Computed values

We ran rev-vdW-DF2 on rhombohedral Li2Mn3F8 in R-3m and found that its length of lattice vector a is 6.269 Å, its lattice parameter c is 15.12 Å, its mass density is 3.200 g/cm3 and its average nearest-neighbor distance is 2.012 Å.
We ran DFT-PBEsol on monoclinic Nb3CN2 in C2/m ((001) biaxial strain, ε = -1.5%) and found that its length of lattice vector a is 10.18 Å, its unit cell dimension b is 3.066 Å, its lattice parameter c is 8.832 Å, its mass density is 8.412 g/cm3, its average nearest-neighbor distance is 2.168 Å and its shortest center-to-vertex distance in the C coordination polyhedron is 2.157 Å.